DFT results

1. HgGa4P4S [R3m]: PET-MAD-S 1.6 (machine-learned potential) (remark: without LO-TO splitting) highest Γ-point phonon frequency 385 cm^-1